Simulation summary

| Compound | Space group | Case | Functional | Remark | Result |
|---|---|---|---|---|---|
| clean AlN(10-10) | - | band of the antisymmetric C-H stretch of CH3 bonded to N (the highest in wavenumber of 3 such; one mode per cell) at the reacting site after the step Hf(NMe2)4 → Hf(NMe2)3* + NMe2*, cell area 0.9 nm² | PBEsol | the product may have lower forms | mean bond length ⟨r⟩ of the stretching bonds 1.105 angstrom |
| amorphous HfO2 bearing 6.7 OH groups per square nanometer | - | surface O atom (bonded to Hf, and to Ge of the adsorbate; accepting an H bond from O; level with the adsorbate-free surface's top heavy atom) beside reacted GeCl4 (split into Cl3Ge (on O) and Cl (on Hf)), adsorbed at an areal density of 0.84/nm² | r2SCAN on r2SCAN+rVV10 geometries | one small patch, and a learned potential made the glass; other products may be lower | net Bader charge of the oxygen atom in the ground state -1.26 e; atoms-in-molecules (AIM) charge on O with the core vacancy present and its charge counted -0.76 e |
| gas-phase ion-pair formation e⁻ + V(NHMe)4 → V(NHMe)3⁻ + NHMe⁺ (rearranged) + e⁻ | - | - | PBE0-D3(BJ)//ωB97X-D3(BJ) | not checked against measurements | 0 K thermochemical threshold energy 8.75 eV |
| amorphous In-Ga-O with In:Ga = 1:5 | - | Ga atom (bonded to 4 O at 1.77 to 1.86 Å), defect-free, melt-quenched sample 6 | r2SCAN with semicore states | such values missed their lab check; a learned potential made the glass | C_Q(⁷¹Ga) -16.3 MHz |
| zinc-blende ZnSe | F-43m | vacancy of Se, net spin 1 μB at charge +1 and 0 μB at charge 0 | r2SCAN | one charge is never the lowest (negative U); one vibration describes it poorly; from an extrapolated curve; such barriers missed their lab check, and real ones can be far lower | electron capture barrier E_b (classical, CCD, initial charge state q = +1) 0.00 eV; Marcus barrier for electron capture in charge state +1 0.00 eV; hole capture barrier E_b (classical, CCD, initial charge state q = 0) 0.12 eV; Marcus barrier height for hole trapping at the defect with charge 0 0.08 eV |
| Rh atom inserted into amorphous ZrO2 | - | q = +2 e, Fermi level in mid-gap, arithmetic mean over the global-minimum sites of the cells | r2SCAN | not checked against measurements; a learned potential made the glass | solution energy relative to bulk Rh 1.53 eV; formation energy with μ_Rh set to the energy of an isolated Rh atom -3.88 eV |
| amorphous multicomponent oxide with In, Ga and Zn cations in a mole ratio of 1:3:2 | - | H atom (of a hydroxyl; nearest O at 0.975 and 1.85 Å; its O has Zn at 2.03 Å (which has 4 O), In at 2.22 Å (5 O), Ga at 2.27 Å (5 O)) at interstitial H (charge +1; as a hydroxyl; nearest metals Zn at 2.2 Å, Zn at 2.4 Å, In at 2.6 Å, Zn at 2.6 Å and Ga at 2.9 Å) | r2SCAN | such values missed their lab check, which had only other elements; a learned potential made the glass | ²H quadrupole coupling constant C_Q 0.256 MHz; electric field gradient asymmetry parameter 0.08 |
| C dangling bond with three Si back bonds near the interface of SiO2 on 4H-SiC{0001} polar faces | - | 0.8 Å into the 4H-SiC from interface 2, the C face, (000-1), of 4H-SiC against SiO2, total charge 0, reaction: C• + HCl → C-Cl + H | LC-ωPBE | one path at one site in one model; not checked against measurements | reaction energy referenced to isolated reactants, with the products fully separated 2.83 eV |
| SiH3Cl(ads) → SiH2Cl(ads) + H(ads) on Si-terminated Mo3Si(110), N(CH3)2-precovered at 3.7 nm⁻² | - | surface cell area 1.35 nm² | RPBE//rev-vdW-DF2 | not checked against measurements; an adsorbed state may be short-lived; the layer rearranges into a higher form than its reference, and a lower one may exist; the search may have missed a lower arrangement of the layer | reaction energy with each species adsorbed separately 0.16 eV |
| amorphous multicomponent oxide with In, Ga and Zn cations in a mole ratio of 10:1:1 | - | In atom (bonded to 5 O at 2.10 to 2.28 Å), defect-free, melt-quenched sample 5 | LAK on r2SCAN geometries | such values missed their lab check, which had only other elements; a learned potential made the glass | C_Q(¹¹⁵In) 212 MHz |
| free-standing Hf0.5Zr0.5O2 slab (parent phase: monoclinic P21/c, orientation: (-111), cation layers: 6) | - | Hf and Zr in alternate planes, bare, doped with 1 N for O and 1 F for O per 44 Å² cell, dopants in the middle layers | r2SCAN+rVV10 | not checked against measurements | mean doping-induced bond-vector change in cation layer 1 from the surface, averaged over both faces 0.03 angstrom; mean doping-induced bond-vector change in cation layer 2 from the surface, averaged over both faces 0.04 angstrom; mean doping-induced bond-vector change in cation layer 3 from the surface, averaged over both faces 0.07 angstrom |
| alpha-quartz SiO2 | - | defect pair of an O vacancy defect and an Al dopant on a Si site, overall spin moment 0 μB when the defect charge is +1, 1 μB when it is 0, metastable arrangement when it is 0 | HSE06 | one charge is never the lowest (negative U); one vibration describes it poorly; such values missed their lab check | Huang-Rhys parameter for charge state +1, from the relaxed geometry of charge state 0 58; 1D effective phonon energy ħΩ, charge +1, +1/0 CCD 26 meV; 1D effective phonon energy ħΩ, charge 0, +1/0 CCD 37 meV; PL FWHM (0 K, hole capture, initial charge 0) 0.67 eV |